gamma-Si3N4 (Fd-3m) by HSE06@PBE -> calculated electronic band gap 4.65 eV; vs measured: band gap 5.05 eV (γ, spinel)
monoclinic Al$_2$As$_3$In$_4$N$_3$ (Cm) by SevenNet-l3i5 (machine-learned potential) -> bulk elastic modulus 65 GPa